| crystal | functional | valence offset (film less substrate) [eV] | conduction offset (film less substrate) [eV] |
|---|---|---|---|
| cubic Cs2SnCl6(100) on an orthorhombic BiVO4(010) substrate | r²SCAN+rVV10 with HSE06 band edges | 0.838 | 1.21 |